Simulation summary

Compound; Space group; Case; Theory; Result
manganese gallium oxide (MnGa2O4); Fd-3m, #227; (100) slab; r²SCAN+U; ionization potential (IP) 5.3 eV
Ga2Na3O12P3; Ia-3d, #230; -; r²SCAN; average volume per atom 10 Å^3/atom
LiLa2I3 (lithium lanthanum iodide); I4/mmm, #139; -; r²SCAN+rVV10; K0 37 GPa
NaCoGa6 intermetallic; P4/mmm, #123; (113) slab, no spin; r²SCAN; surface energy per unit area 0.9 J/m2
Al3Be2Li3S10Zn2; P1, #1; -; r²SCAN; electronic dielectric permittivity εel (r2SCAN meta-GGA) 4.49
Ca2N4SbSc; P4122, #91; -; r²SCAN+rVV10; calculated energy band gap 1.5 eV
Ni6ZnGa3 intermetallic; P21/m, #11; -; r²SCAN; average volume per atom 12 Å^3/atom
Ba8BiO64Se8V15; Pm, #6; -; HSE06; calculated band-gap energy (incl. SOC) 2.91 eV
Ta8Pt2C7; P-3m1; (0001) surface; r²SCAN; surface energy per unit area 1.3 J/m2
HfO6SiSr2; Fm-3m, #225; -; r²SCAN; "DOS effective mass of electrons mde 1.84 m₀; hole density-of-states effective mass 5.15 m₀; minimum energy separation to the next conduction band for states near the CBM 0.00 eV; electron effective mass in the lightest direction 0.82 m₀; electron effective mass in the heaviest direction 0.82 m₀; splitting between the spin-up and spin-down conduction band minima 0.00 eV"
tricalcium tellurate (Ca3TeO6); P-31c, #163; -; HSE06; "calculated Eg (direct) 5.09 eV; calculated band-gap energy (incl. SOC) 5.05 eV"
Cs2Cu2MgTe4Zn; C222, #21; -; HSEsol; "calculated Eg (direct) 2.27 eV; calculated band-gap energy (incl. SOC) 1.94 eV; volumetric mass density 5.52 g cm⁻³; ΔE vs. competing phases -6 meV/atom"